Simulation summary

Calculations on La2SiO5 (P21/c) with r2SCAN meta-GGA yield an electronic permittivity by r2SCAN of 3.63.
With r2SCAN meta-GGA, we obtain for BiScSe3 (P21/m) an electronic permittivity by r2SCAN of 10.15.
Calculations on Ag2CdGeSeS3 (Cm) with r2SCAN meta-GGA yield an electronic permittivity by r2SCAN of 7.00.
With r2SCAN meta-GGA, we obtain for KSmS2 (R-3m) an electronic permittivity by r2SCAN of 4.53.
Calculations on BiSiTe3 (P-31m) with r2SCAN meta-GGA yield an electronic permittivity by r2SCAN of 15.06.
With r2SCAN meta-GGA, we obtain for defect chalcopyrite CdGa2Te4 an electronic permittivity by r2SCAN of 8.52.
With r2SCAN meta-GGA, we obtain for Zr3GeO8 (I-42m) an electronic permittivity by r2SCAN of 4.78.
Calculations on Sr2CaBN3 (P4/mmm) with r2SCAN meta-GGA yield an electronic permittivity by r2SCAN of 5.04.
Calculations on MgZnTi2O6 (R3) with r2SCAN meta-GGA yield an electronic permittivity by r2SCAN of 4.86.
With r2SCAN meta-GGA, we obtain for AgHg2BSe4 (I-42m) an electronic permittivity by r2SCAN of 10.49.
With r2SCAN meta-GGA, we obtain for rock-salt CaTe (Fm-3m) an electronic permittivity by r2SCAN of 5.93.
Calculations on γ-Zn3(PO4)2 with r2SCAN meta-GGA yield an electronic permittivity by r2SCAN of 2.82.
With r2SCAN meta-GGA, we obtain for Na2InAlTe4 (I-4) an electronic permittivity by r2SCAN of 5.45.
Calculations on C4N6 (Cmce) with r2SCAN meta-GGA yield an electronic permittivity by r2SCAN of 2.58.
Calculations on LaCuTe2 (P3m1) with r2SCAN meta-GGA yield an electronic permittivity by r2SCAN of 10.29.
Calculations on langasite-type Sr3Ga3TaSi2O14 with r2SCAN meta-GGA yield an electronic permittivity by r2SCAN of 3.23.
With r2SCAN meta-GGA, we obtain for Zn2TaN3 (Cmc21) an electronic permittivity by r2SCAN of 6.37.
Calculations on DyNbO4 (I41/amd) with r2SCAN meta-GGA yield an electronic permittivity by r2SCAN of 3.79.
Calculations on In3GaO6 (Ia-3) with r2SCAN meta-GGA yield an electronic permittivity by r2SCAN of 4.26.
Calculations on MgZn4Te5 (P3m1) with r2SCAN meta-GGA yield an electronic permittivity by r2SCAN of 7.07.
With r2SCAN meta-GGA, we obtain for chalcopyrite AgAlS2 an electronic permittivity by r2SCAN of 5.29.
Calculations on CdSi2O5 (Pbam) with r2SCAN meta-GGA yield an electronic permittivity by r2SCAN of 3.45.
With r2SCAN meta-GGA, we obtain for BeGaAlTe4 (I-4) an electronic permittivity by r2SCAN of 7.98.
Calculations on Ba3AlAs3 (Cmce) with r2SCAN meta-GGA yield an electronic permittivity by r2SCAN of 8.29.